Computed values

We ran DFT-r2SCAN on an O atom (neighbours In at 2.16 Å (which has 4 O), Zn at 2.16 Å (5 O), In at 2.17 Å (5 O), In at 2.37 Å (6 O); 2.69 Å from the defect) at an O vacancy holding one H (charge +1; as H on metal; the missing O was bonded to 3 In and 1 Zn; nearest metals Zn at 1.9 Å, In at 2.0 Å, In at 2.4 Å, In at 2.4 Å and Ga at 3.5 Å) in amorphous-phase InGaZnO₄ (remark: such values missed their lab check; a learned potential made the glass; the sign means little, as η is near 1) and found that its electric quadrupole coupling constant C_Q of the O-17 nucleus is 3.32 MHz and its η_Q is 0.88.